Computed values

PET-OMat-S (machine-learned potential) predicts that ScZrCoZn (P4mm) has a formation energy of -0.33 eV per atom.